Computed values

## K3NaVCl6 (space group R-3c)
r²SCAN+U+rVV10 results
electron DOS mass m_de: 17 m_0
effective conduction band density of states (300 K): 1.8e+21 cm^-3
energy separation to the next conduction band of the same spin: 0.00 eV
density of states effective mass of holes: 25 m_0
effective DOS N_v (T = 300 K): 3.2e+21 cm^-3
energy separation to the next valence band of the same spin: 0.00 eV

## Ti2Mo (space group C2/m)
r2SCAN results
Im ε_inter at ħω = 3 eV: 21
Im ε_inter at ħω = 5 eV: 10

## SrPdPt2Ge2 (space group P-3m1)
r2SCAN results
E_f: -0.77 eV per atom

## ZrSe2I2 (space group C2/m)
r²SCAN with spin–orbit coupling results
energy separation of the spin-split valence bands: 0.00 meV
spin-splitting parameter α of the valence band: 0.00 eV Å
spin splitting of the conduction band: 0.00 meV
conduction band spin splitting parameter α_c: 0.00 eV Å

## MgGa2V3O8 (space group C2/m)
r²SCAN+U results
logarithmic volume derivative of the magnetic moment: 0.24
inverse volume compressibility: 200 GPa

## CuInSnSe4 (space group Imma)
r²SCAN+rVV10 results
E_f: -0.49 eV per atom

## CeRh2O5 (space group Pnma)
r2SCAN results
ΔE(VB1–VB2): 0.00 eV

## FeRh2Pt6 (space group P42/mnm)
HSE06 results
calculated band gap: 0.00 eV